Simulation summary

| Formula | Case | Functional | Remark | Si-N bond length (min) [Å] | Maximum bond distance r_max(Si–N) [Å] | r(Si-H) [Å] |
|---|---|---|---|---|---|---|
| bare β-Si3N4(0001) | surface Si atom (bonded to 3 N and H; 0.4 Å below the adsorbate-free surface's top heavy atom; one of 2 alike) beside reacted B2H6 (split into B2H5 (on N and Si) and H (on Si)), coverage 0.67 per nm² | r2SCAN+rVV10 | the surface is metastable, as it has a lower form; other products may be lower | 1.61 | 1.77 | 1.67 |